Ba₂TiSnO₆ (No. 225), temperature: 600, doping: 21 / r2SCAN / Nv*K* (n-type, n = 10²¹ cm⁻³, T = 600 K): 2.1 / n-type PF_best/PF_worst at 600 K and the optimal doping for the best axis: 1.0 / hole complexity factor at 600 K and p = 10²¹ cm⁻³: 4.2 / ratio of the maximum p-type power factor along the best axis to the worst-axis power factor at the same carrier concentration and 600 K: 1.0